{"compound": "HfSiC2", "space_group": "P3m1", "method": "DFT-PBE", "mean atomic volume [A^3/atom]": 13.3}
{"compound": "ordered Mg0.5Hg0.5Se0.5Te0.5", "space_group": "P3m1", "method": "PET-OMat-S (machine-learned potential)", "shear modulus (VRH average) [GPa]": 13.77, "E_VRH [GPa]": 36.79, "elastic stiffness constant C11 [GPa]": 60.15, "elastic stiffness constant C12 [GPa]": 33.01, "elastic stiffness constant C13 [GPa]": 22.64, "elastic stiffness constant C33 [GPa]": 60.21}
{"compound": "Cs2Sn4Cl5Br5", "space_group": "Cm", "method": "PET-OMAD-S (machine-learned potential)", "remark": "without LO-TO splitting", "maximum zone-center phonon frequency (no LO-TO splitting) [cm⁻¹]": 228}
{"compound": "CaIn2Al2", "space_group": "Imm2", "method": "PBE+D3", "DOS near E_F (about ±0.2 eV) [states/eV per atom]": 0.295}